Simulation summary

cyclo[CCHCHCHCCHCHCH](ads) on Rh(100) was studied in r²SCAN+rVV10//rev-vdW-DF2 (remark: the same calculation in rev-vdW-DF2 missed its lab check), where its formation energy ΔE_f with respect to gaseous CH4 and H2 equals 8.12 eV. interstitial O near the interface of amorphous HfO2 on amorphous In3GaZn2O8 (5.1 Å into the amorphous HfO2 from interface 1, bonded to 2 Hf + 1 O at charge 0, bonded to 3 Hf at charge -2, Fermi level at the VBM of amorphous In3GaZn2O8, against O2 molecules) was studied in HISS (remark: one site in one model; includes a wider rearrangement of the stack; not checked against measurements), where its defect formation energy in charge state -1 equals 2.49 eV. CH3CH(CH3)NCCH3* on Al-terminated NiAl(100) was studied in optB88-vdW//rev-vdW-DF2 (remark: the same calculation in rev-vdW-DF2 missed its lab check), where its ΔE_f (vs. CH4(g), NH3(g), H2(g)) equals 2.30 eV. Within RPBE//rev-vdW-DF2, Al(N(CH3)2)Cl adsorbed on Al/Ru-terminated RuAl(110) (remark: the same calculation in rev-vdW-DF2 missed its lab check) is found to have a reaction energy of formation from solid aluminum and the gases CH4, NH3, HCl and H2 of -0.17 eV. Ga_Al point defect close to the interface of amorphous Al2O3 on amorphous In3GaZn2O8 (4.4 Å into the amorphous Al2O3 from interface 2, at a site bonded to 5 O, Fermi level at the VBM of amorphous In3GaZn2O8, against α-Ga and fcc Al) was studied in HSE06 (remark: one site in one model; a hybrid's energy for a metal is a doubtful reference; not checked against measurements), where its defect formation energy in charge state 0 equals 2.96 eV. Ir(CH3NC(CH3)NCH2)(CO)2 adsorbed on Ir(111) precovered with 23.6 B per nm² (1.61 nm² cell) was studied in r²SCAN+rVV10//rev-vdW-DF2 (remark: the same calculation in rev-vdW-DF2 missed its lab check on clean surfaces; the surface itself rearranges; the search may have missed a lower arrangement of the layer), where its reaction energy of formation from solid iridium and the gases CH4, NH3, H2O and H2 equals 5.24 eV and its change in adsorption energy relative to the clean surface (positive = weaker binding) equals -1.27 eV. CH2CH2I on CH2CHCHCH2-precovered Ru(0001) (2.0 CH2CHCHCH2/nm²) (1.02 nm² cell) was studied in rev-vdW-DF2 (remark: this method missed its lab check on clean surfaces; an adsorbed state may be short-lived), where its ΔE_f (vs. CH4(g), HI(g), H2(g)) equals 0.79 eV. Within RPBE//rev-vdW-DF2, NH2NH on NH-precovered Mo(321) (12.6 NH/nm²) (1.11 nm² cell) (remark: the same calculation in rev-vdW-DF2 missed its lab check on clean surfaces) is found to have a formation energy ΔE_f with respect to gaseous NH3 and H2 of 1.15 eV and a change in adsorption energy relative to the clean surface (positive = weaker binding) of 0.61 eV. Ti(cyclo[CCHCHCHCH])Cp adsorbed on Si/Ti-terminated Ti5Si3(0001) was studied in r²SCAN+rVV10//rev-vdW-DF2 (remark: the same calculation in rev-vdW-DF2 missed its lab check; run without spin, with rev-vdW-DF2's change with spin added; the program warned about an electronic state; an adsorbate's ring lies on the surface, and has nearly left its metal), where its formation energy w.r.t. Ti(s) + CH4(g) + H2(g) equals 8.65 eV. CH2C on η2-CuAl(001), Al/Cu termination, axes chosen so that b < c < a was studied in rev-vdW-DF2 (remark: this method missed its lab check), where its formation energy ΔE_f with respect to gaseous CH4 and H2 equals 2.84 eV. Within rev-vdW-DF2, SiH2I adsorbed on Si-terminated C54-TiSi2(111) precovered with 1.7 C6H6 per nm² (1.82 nm² cell) (remark: this method missed its lab check on clean surfaces) is found to have a ΔE_f (vs. SiH4(g), HI(g), H2(g)) of -1.64 eV. Hf(CH3O)(MeCp)2 adsorbed on Hf/N-terminated HfN(100) was studied in optB88-vdW//rev-vdW-DF2 (remark: the same calculation in rev-vdW-DF2 missed its lab check), where its ΔE_f [Hf(s), CH4(g), H2O(g), H2(g) reference] equals 8.46 eV. oxygen vacancy near the a-HfO2/a-Al2O3 interface (1.9 Å into the amorphous Al2O3 from interface 1, at a site bonded to 3 Al, Fermi level at the VBM of amorphous HfO2, against O2 molecules) was studied in HISS (remark: one site in one model; not converged with the cell's size; a lower structure may be missing; not checked against measurements), where its defect formation energy in charge state +2 equals -2.63 eV. CH3CH2CHC adsorbed on Al-terminated Ni2Al3(10-11) was studied in RPBE//rev-vdW-DF2 (remark: the same calculation in rev-vdW-DF2 missed its lab check), where its formation energy ΔE_f with respect to gaseous CH4 and H2 equals 3.81 eV. Within HISS, an As vacancy near the interface of HfO2 on In-terminated InAs(001) (5.0 Å into the InAs from interface 1, the upper cation-terminated (001) face of InAs against HfO2, at a site bonded to 4 In, Fermi level at the VBM of InAs, against grey As) (remark: one site in one model; the defect moves or rebonds away from this site; not converged with the cell's size; not checked against measurements) is found to have a defect formation energy in charge state -3 of 6.49 eV. Within r²SCAN+rVV10//rev-vdW-DF2, Zr(N(CH3)2)2Cp adsorbed on Al-terminated D023-ZrAl3(110) (remark: the same calculation in rev-vdW-DF2 missed its lab check) is found to have a ΔE_f [Zr(s), CH4(g), NH3(g), H2(g) reference] of 5.97 eV. Within optB88-vdW//rev-vdW-DF2, adsorbed Mo(CO)4 on the Mo–Si-terminated t-MoSi2(110) surface (t = tetragonal) (remark: the same calculation in rev-vdW-DF2 missed its lab check; a ligand is bound by another atom than usual) is found to have a ΔE_f [Mo(s), CH4(g), H2O(g), H2(g) reference] of 4.67 eV. Within rev-vdW-DF2, CH3CH(CH3)NC(CH3)N adsorbed on Al/Cu-terminated θ-CuAl2(101) (remark: this method missed its lab check) is found to have a ΔE_f (vs. CH4(g), NH3(g), H2(g)) of 3.16 eV. Within RPBE on r²SCAN geometries, a V_Ti^{×} center in cubic titanium(IV) carbide (TiC) (space group Fm-3m) (rich limits set by the pure elements or spontaneous vacancies, ignoring other compounds) (remark: not checked against measurements; the vacancy reconstructs) is found to have an E_f (Ti-rich) of 4.05 eV and an E_f (C-rich) of 3.55 eV. near-interfacial aluminum vacancy in the Al2O3/Al0.25Ga0.75N(0001) system (4.1 Å into the Al0.25Ga0.75N from interface 2, the N face, (000-1), of Al0.25Ga0.75N against Al2O3, at a site bonded to 4 N, Fermi level at the VBM of Al0.25Ga0.75N, against fcc Al) was studied in HISS (remark: one site in one model; the defect moves or rebonds away from this site; a hybrid's energy for a metal is a doubtful reference; not checked against measurements), where its defect formation energy in charge state +3 equals 6.24 eV and its defect formation energy in charge state +2 equals 7.65 eV. oxygen vacancy in amorphous indium–tantalum oxide (In:Ta atomic ratio 5:1) (mean over sites, Fermi level at the conduction band minimum, against ½O2) was studied in HISS (remark: a learned potential made the glass; not checked against measurements; single trapped electrons weren't searched, and may be lower in hybrids), where its formation energy in charge state +2 equals 3.58 eV. atomic H adsorbed on Co/Si-terminated CoSi(100) precovered with 2.6 acac per nm² (1.56 nm² cell, acac: acetylacetonate) was studied in r²SCAN+rVV10//rev-vdW-DF2 (remark: the same calculation in rev-vdW-DF2 missed its lab check on clean surfaces; the slab's lower magnetic state isn't used), where its formation energy relative to H2(g) equals -0.29 eV. near-interfacial nitrogen vacancy in the Al2SiO5/GaN(0001) system (3.5 Å into the GaN from interface 2, the N face, (000-1), of GaN against Al2SiO5, at a site bonded to 4 Ga, Fermi level at the VBM of GaN, against N2 molecules) was studied in HISS (remark: one site in one model; not converged with the cell's size; an unsure charge correction; not checked against measurements), where its defect formation energy in charge state +3 equals -2.92 eV and its defect formation energy in charge state +2 equals -1.15 eV. O_i in a-In-Ga-Zn-O (In:Ga:Zn = 2:3:1) (at a site where it rests at charge 0 as a peroxide ion, with O bonded to Ga at 1.97 Å, In at 2.33 Å, In at 2.57 Å, and O bonded to In at 2.28 Å, In at 2.43 Å, Fermi level at the conduction band minimum, against ½O2) was studied in DD-PBE0 (remark: a learned potential made the glass; not checked against measurements, and a related check on crystals missed; a single hole may be bound too weakly; one site in one model), where its formation energy in charge state -1 equals -0.43 eV. Within HISS, interstitial O near the interface of Hf0.5Zr0.5O2/SiO2 on Si(001) (6.5 Å into the Si from interface 1, the upper (001) face of Si against SiO2, bonded to 2 Si at charge 0, Fermi level at the VBM of Si, against O2 molecules) (remark: one site in one model; not converged with the cell's size; not checked against measurements) is found to have a defect formation energy in charge state 0 of -3.01 eV. Within rev-vdW-DF2, SiH3 adsorbed on Si-terminated Mo3Si(110) precovered with 5.9 I per nm² (1.35 nm² cell) (remark: this method missed its lab check on clean surfaces; an adsorbed state may be short-lived) is found to have a formation energy ΔE_f with respect to gaseous SiH4 and H2 of 0.26 eV and a change in adsorption energy relative to the clean surface (positive = weaker binding) of 1.44 eV. Within HSE06 (relaxed in HSE06), interstitial O in amorphous Ga2O3 (at a site where it rests at charge 0 as a peroxide ion, with O bonded to Ga at 1.93 Å, Ga at 1.95 Å, and O bonded to Ga at 1.93 Å, Fermi level at the conduction band minimum, against ½O2) (remark: a learned potential made the glass; not checked against measurements, and a related check on crystals missed; one site in one model; includes a lasting rearrangement of the glass) is found to have a formation energy in charge state -1 of -0.24 eV and a formation energy in charge state -2 of -2.22 eV. Within HISS, interstitial H near the interface of HfO2/SiO2 on Si(001) (6.5 Å into the Si from interface 1, the upper (001) face of Si against SiO2, bonded to 2 Si at charge +1, bonded to 1 Si at charge -1, Fermi level at the VBM of Si, against H2 molecules) (remark: one site in one model; its depth differs with its charge; not checked against measurements) is found to have a defect formation energy in charge state -1 of 2.80 eV. a vacant Al site close to the coherent, pseudomorphic Al0.25Ga0.75N/GaN(0001) interface (6.1 Å into the Al0.25Ga0.75N from interface 2, the N face, (000-1), of GaN against Al0.25Ga0.75N, at a site bonded to 4 N, Fermi level at the VBM of GaN, against fcc Al) was studied in r2SCAN (remark: one site in one model; not converged with the cell's size; not checked against measurements), where its defect formation energy in charge state -3 equals 13.17 eV. extra O atom at an interstitial site near the amorphous ZrO2/amorphous Al2O3 interface (3.2 Å into the amorphous ZrO2 from interface 2, bonded to 2 O at charge +2, bonded to 3 Zr at charge -2, Fermi level at the VBM of amorphous ZrO2, against O2 molecules) was studied in HISS (remark: one site in one model; the defect moves or rebonds away from this site; its depth differs with its charge; not checked against measurements), where its defect formation energy in charge state -1 equals 3.26 eV. Within HSE06, a near-interface Si vacancy in Si2N2O/Si(001) (0.9 Å into the Si from interface 1, at a site bonded to 2 N + 2 Si, Fermi level at the VBM of Si, against Si) (remark: one site in one model; a nearby site is lower; a lower state of another sort isn't counted; includes a wider rearrangement of the stack; the carrier is trapped on other atoms nearby; its rebonding leaves an atom further out short of a bond; not checked against measurements) is found to have a defect formation energy in charge state +1 of 3.87 eV, a defect formation energy in charge state 0 of 4.29 eV and a defect formation energy in charge state -1 of 5.25 eV. Ni(PF3) adsorbed on Ni-terminated δ-Ni2Si(100) (axes b < a < c) precovered with 15.3 Si per nm² (1.05 nm² cell) was studied in r²SCAN+rVV10//rev-vdW-DF2 (remark: the same calculation in rev-vdW-DF2 missed its lab check on clean surfaces), where its ΔE_f [Ni(s), HF(g), PH3(g), H2(g) reference] equals -3.21 eV and its change in adsorption energy relative to the clean surface (positive = weaker binding) equals -0.03 eV.